| Formula | Symmetry | Functional | Real dielectric function ε1(633 nm) | Imaginary relative permittivity (2nk) at 633 nm |
|---|---|---|---|---|
| cubic Fe2In2O7 | Fd-3m | r2SCAN+U | 4.7 | 4.3 |